Calculated properties

We ran rev-vdW-DF2 on the reaction Ru(C2H5)Cp(CO)2* → Ru(CH3CH)Cp(CO)2* + H* on Ru(10-15) precovered with 8.9 O per nm² (in-plane cell area 1.69 nm²) (remark: this method missed its lab check on clean surfaces' barriers; the layer rearranges into a higher form than its reference, and a lower one may exist; the layer has a lower arrangement that the search missed; the search may have missed a lower arrangement of the layer) and found that its intrinsic activation energy of the surface step, from the adsorbed reactant is 0.93 eV.
We ran harmonic transition-state theory on RPBE//rev-vdW-DF2 on the reaction Ni(dmap)2* → Ni(dmap)* + dmap* on Al/Ni-terminated NiAl(110) precovered with 1.8 dmap per nm² (1.64 nm² cell, dmap: 1-dimethylamino-2-propoxide) (remark: the layer rearranges into a higher form than its reference, and a lower one may exist; the search may have missed a lower arrangement of the layer; DFT didn't follow the whole path; may be too fast, as any rise to the separated fragments isn't counted; the reactant is unbound in this method, so this means little) and found that its base-10 logarithm of the forward reaction rate constant in s⁻¹ at 200 °C is -6.8, its base-10 logarithm of the forward reaction rate constant in s⁻¹ at 300 °C is -3.4 and its base-10 logarithm of the forward reaction rate constant in s⁻¹ at 400 °C is -1.1.